Simulation summary

When hcp Ru (P63/mmc) (uniaxial [1-100] strain of +2%) is calculated with PET-MAD-S 1.6 (machine-learned potential) (remark: without LO-TO splitting), the maximum zone-center phonon frequency (no LO-TO splitting) is 228 1/cm. When MnTi3 (Immm) is calculated with r²SCAN (remark: without LO-TO splitting), the maximum zone-center phonon frequency (no LO-TO splitting) is 281 1/cm. When La2O6SnSr (R-3) (uniaxial [11-20] strain of -4.5%) is calculated with r²SCAN (remark: without LO-TO splitting), the maximum zone-center phonon frequency (no LO-TO splitting) is 646 1/cm. We ran optB88-vdW on F6NO2P (C2/m) (remark: without LO-TO splitting) and found that its maximum zone-center phonon frequency (no LO-TO splitting) is 2268 1/cm. When F2Rb (I4/mmm) is calculated with SevenNet-l3i5 (machine-learned potential) (remark: without LO-TO splitting), the maximum zone-center phonon frequency (no LO-TO splitting) is 428 1/cm. When F6HfMg (Fm-3m) is calculated with PET-MAD-S 1.6 (machine-learned potential) (remark: without LO-TO splitting), the maximum zone-center phonon frequency (no LO-TO splitting) is 651 1/cm. When AuCaGe2Pd (I-4m2) is calculated with HSE (remark: without LO-TO splitting), the maximum zone-center phonon frequency (no LO-TO splitting) is 235 1/cm. We ran HSE on Si3Sn (Imm2) (uniaxial [001] strain of -0.8%) (remark: without LO-TO splitting) and found that its maximum zone-center phonon frequency (no LO-TO splitting) is 480 1/cm. When HInPRb (P63mc) is calculated with PET-OMAD-S+D3(BJ) (machine-learned potential) (remark: without LO-TO splitting), the maximum zone-center phonon frequency (no LO-TO splitting) is 1532 1/cm. We ran PET-OMAD-S (machine-learned potential) on CaCu4Mg2 (I4/mmm) (remark: without LO-TO splitting) and found that its maximum zone-center phonon frequency (no LO-TO splitting) is 407 1/cm. Measurements on unstrained S3Zr (P21/m) find a highest zone-centre phonon of 529 cm⁻¹ (298 K, Ag mode, Raman). When S3Zr (P21/m) (uniaxial [100] strain of -2%) is calculated with PET-OMat-S+D3(BJ) (machine-learned potential) (remark: without LO-TO splitting), the maximum zone-center phonon frequency (no LO-TO splitting) is 523 1/cm. When Ag5Sn (P-62m) is calculated with PET-OMAD-S (machine-learned potential) (remark: without LO-TO splitting), the maximum zone-center phonon frequency (no LO-TO splitting) is 157 1/cm.